Computed values

formula & case & theory & remark & XPS chemical shift ΔE$_b$ of the O 1s level relative to its mean in the defect-free film [eV] \\
\hline
low-density amorphous InGaZnO$_4$ (5.24 g/cm³) & O atom (neighbours Ga at 1.80 Å (which has 4 O), Zn at 1.95 Å (4 O), Ga at 1.95 Å (5 O)), quenched sample no. 2, free of defects & r²SCAN ΔSCF & not checked against measurements; a learned potential made the glass & 0.22 \\